LuSbTe (P4/nmm), (001) surface by r²SCAN+rVV10 => surface energy 0.56 J/m2
orthorhombic LaPd2Ga (Pnma), (100) surface plane by r2SCAN meta-GGA => vacuum work function 2.58 eV